Within PBEsol, a (001) slab of CuAu₂ (I4/mmm) (film 17.2 angstroms in thickness) is found to have a γ_surf of 0.99 J m-2.
The (100) surface of PdZrAs2 (P4/nmm) (13.5 Å film) was studied in MS-PBEl (remark: doubtful: it includes the strain energy of another functional's geometry), where its γ_surf equals 1.24 J m-2.
PbSn₅O₈ (P-1) was studied in rev-vdW-DF2, where its E_form equals -1.44 eV/atom.
Within HSE06, a thin (001)-oriented layer of ZrMg (slab thickness ca. 10 Å, Miller indices {100} in the underlying cubic lattice, Cd substitution at the outermost Mg positions) is found to have a density of states within about 0.2 eV of the Fermi energy of 0.802 states/eV per atom.